At the r²SCAN+rVV10 level, Si(111) (Fd3̄m) with a BaF₂(111) (Fm3̄m) overlayer, fit 3 shows a shortest film–substrate distance of 1.72 angstrom.